1. tetragonal Sc₄TaRu₅ (P4/mmm): DFT-r2SCAN DOS at the Fermi level (SOC included) 0.50 per eV per atom, cohesion energy calculated with SO coupling 6.03 eV atom⁻¹
2. hexagonal Sc₄AuGeC₂ (P6̄m2): DFT-r2SCAN DOS at the Fermi level (SOC included) 0.33 per eV per atom
3. orthorhombic Ba₂NiUS₅ (Cmc2₁): r²SCAN+rVV10 DOS at the Fermi level (SOC included) 0.29 per eV per atom
4. NpZn3P3 (P63/mmc): DFT-r2SCAN DOS at the Fermi level (SOC included) 0.08 per eV per atom
5. tetragonal FePd₁₂Bi₃ (P4/mmm): DFT-r2SCAN DOS at the Fermi level (SOC included) 0.47 per eV per atom
6. monoclinic CoCr₂Te₄ (C2/m): DFT-r2SCAN DOS at the Fermi level (SOC included) 0.29 per eV per atom
7. orthorhombic HfTiMn (Imma): DFT-r2SCAN DOS at the Fermi level (SOC included) 1.00 per eV per atom, cohesion energy calculated with SO coupling 4.71 eV atom⁻¹
8. tetragonal Tl₂AgCuSe₄ (I4̄): r²SCAN+rVV10 DOS at the Fermi level (SOC included) 0.00 per eV per atom